Computed values

At the WC level, SnPbTe2 in Pmma (biaxially strained by -1% in the (001) plane) shows a computed band gap of 0.0 eV.